TaNbB4 (space group P6/mmm), 1 + 1 superlattice by HSE06 (remark: doubtful) => single-crystal elastic constant C12 133.4 GPa